Within r2SCAN meta-GGA, Ni7Ru (space group Fm-3m, No. 225) is found to have a largest atomic moment of 1.49 μB, a magnetisation of 0.95 T, a size of the spin polarisation at Fermi level of 63 % and a lead of parallel spins over the best other order of 62 meV per magnetic atom.